DFT results

Crystal & Space group & Case & Theory & Remark & Result \\
\hline
ScZr2Rh4Zn & R-3m & (11-20) surface, 6.7 Å film & PBEsol & - & workfunction 4.22 eV \\
MgLa$_{2}$FeO$_{6}$ & R$\bar{3}$ & neutral Fe vacancy, simulation box of 40 atoms & r2SCAN & - & average outward displacement of the defect's nearest neighbors 0.159 Å; maximum atomic displacement in the host lattice 0.448 Å \\
Zr$_{5}$C$_{4}$N & C2/m & neutral Zr vacancy (site 1 of 3), simulation box of 30 atoms & LDA & - & density of states within about 0.4 eV of the Fermi energy 0.335 states/eV per atom \\
Co$_{5}$Ni$_{2}$ (001) & C2/m & 5.4 Å thick & PBEsol & - & density of states within about 0.2 eV of the Fermi energy 1.217 states/eV per atom; near-E$_{F}$ spin polarization -75.10 %; largest on-site spin moment 1.986 μB \\
Ir2Pt & P-3m1 & Ni substituting for Pt, 1 in 9 & PET-OMat-S (machine-learned potential) & - & substitution energy E$_{sub}$ -0.21 eV \\
Zr2Ta2WC5 & C2/m & - & r2SCAN+SOC & - & density of states within about 0.2 eV of the Fermi energy 0.322 states/eV per atom \\
Ti$_{2}$Ni$_{2}$Zn$_{3}$ & R$\bar{3}$m & - & vdW-DF2 & doubtful: it includes the strain energy of another functional's geometry & formation energy -0.20 eV atom⁻¹ \\
MgTiCu$_{4}$ & F$\bar{4}$3m & Zr-on-Ti substitution, 1 out of 4 & HSE06 & doubtful: it includes the strain energy of another functional's geometry & substitution energy E$_{sub}$ -0.70 eV \\
Ti3TaC2N2 & R-3m & neutral Ta vacancy, 32-atom cell & r2SCAN & - & density of states within about 0.4 eV of the Fermi energy 0.305 states/eV per atom \\
Ni3Au2CuSn6 & P-31m & (10-10) surface, 12.2 Å film & N12 & - & workfunction 4.15 eV \\
Zr$_{6}$Al$_{2}$P (10$\bar{1}$0) & P$\bar{6}$2m & 13.0 Å thick & r2SCAN & - & specific surface energy 2.00 J m⁻² \\
Pt$_{2}$GeSi$_{2}$ & P$\bar{1}$ & neutral Si vacancy (5-fold site), simulation box of 30 atoms & r2SCAN+D3(BJ) & - & density of states within about 0.4 eV of the Fermi energy 0.313 states/eV per atom \\
MnSe$_{2}$O$_{5}$ (001) & C2/c & 7.6 Å thick & r2SCAN & - & VBM depth below vacuum 5.00 eV \\
ordered Si$_{0.5}$Sn$_{0.5}$ & P2/m & neutral Sn vacancy (next to 3 Si and 1 Sn), simulation box of 24 atoms & r2SCAN & - & density of states within about 0.4 eV of the Fermi energy 0.232 states/eV per atom \\
2H-NbS$_{2}$ & P6$_{3}$/mmc & W-on-Nb substitution, 1 out of 8 & LDA & doubtful: it includes the strain energy of another functional's geometry & substitution energy E$_{sub}$ 0.73 eV \\
ordered Cd$_{0.2}$Zn$_{0.8}$S & Cm & neutral interstitial H, simulation box of 30 atoms & r2SCAN & - & maximum atomic displacement in the host lattice 0.420 Å \\
Zr$_{5}$Te$_{6}$ & P$\bar{3}$m1 & Mo-on-Zr substitution (site 2 of 4), 1 out of 15 & r2SCAN & - & a 11.78 Å; lattice parameter c 7.114 Å; mean distance between the dopant and its 6 nearest neighbours 2.858 Å; per-atom volume change ΔV/V$_{0}$ -1.118 % \\
Ba$_{2}$Mg$_{2}$P$_{2}$O & I4/mmm & - & HSE06 & - & cell volume per atom 22.3 Å3/atom \\
CaZnIn & P31m & neutral In vacancy (next to 6 Ca and 3 Zn), simulation box of 27 atoms & PBEsol & - & density of states within about 0.4 eV of the Fermi energy 0.552 states/eV per atom \\
V$_{5}$Ir & Cmmm & - & LDA & doubtful: it includes the strain energy of another functional's geometry & formation energy -0.31 eV atom⁻¹ \\
Ta3FeS6 & P6322 & Co substituting for Fe, 1 in 4 & HSE06 & - & largest on-site spin moment 2.231 μB \\
CsKPdH$_{4}$ & I$\bar{4}$m2 & neutral interstitial H, simulation box of 56 atoms & r2SCAN & - & net magnetic moment of the simulation cell (spin only) 1 μB; largest on-site spin moment 0.190 μB \\
La$_{2}$FeMoCu$_{2}$Al$_{10}$ & C2 & - & HSE06 & - & density of states within about 0.4 eV of the Fermi energy 0.332 states/eV per atom; near-E$_{F}$ spin polarization -5.98 % \\
chalcopyrite ZnSiP2 & I-42d & Mg substituting for Si, 1 in 10 & r2SCAN+rVV10 & - & substitution energy E$_{sub}$ 1.80 eV \\
Sc$_{6}$As$_{5}$Te & C2/m & neutral antisite Te on the As sublattice (site 1 of 3), 36 atoms per supercell, pure elements as reference & MS1 & doubtful: it includes the strain energy of another functional's geometry & E$_{form}$ 0.68 eV \\
TiPd$_{2}$ (001) & I4/mmm & 17.2 Å thick & optB88-vdW & doubtful: it includes the strain energy of another functional's geometry & specific surface energy 1.84 J m⁻² \\
Ti$_{2}$CuAl$_{4}$ & R3m & - & r2SCAN & - & a 2.826 Å; lattice parameter c 47.41 Å; density 4.058 g/cm3; mean nearest-neighbor separation 2.740 Å; smallest interatomic separation 2.576 Å \\
K$_{3}$InBr$_{4}$ & I4/mmm & - & PET-OMAD-S (machine-learned potential) & - & elastic constant C$_{44}$ 3.96 GPa; ν (Hill average) 0.305; longitudinal sound velocity v$_{l}$ (polycrystalline) 2.826 km/s; aggregate shear-wave velocity V$_{S}$ 1.497 km/s; Debye temperature Θ$_{D}$ from the average sound velocity 152.6 K \\
SnGe4SiN8 & I-4 & neutral Ge vacancy, 28-atom cell & HSE06 & - & computed widest band gap in the vicinity of the Fermi level 1.466 eV; computed gap between the highest occupied and lowest unoccupied levels 1.466 eV; net magnetic moment of the simulation cell (spin only) 4 μB; largest on-site spin moment 0.660 μB \\
ordered Ga$_{0.4}$Al$_{0.6}$N (001) & I4/mmm & 10.3 Å thick & r2SCAN & - & VBM depth below vacuum 5.05 eV \\
HgZn2Te3 & Imm2 & (010) surface, 13.2 Å film & HSE06 & - & mean nearest-neighbor separation 2.653 Å; distance between the top and bottom atomic planes of the slab 11.69 Å; smallest interatomic separation 2.599 Å \\
TiSiC$_{2}$ & P3m1 & - & PBEsol & without LO-TO splitting & maximum zone-center phonon frequency (no LO-TO splitting) 720 cm-1 \\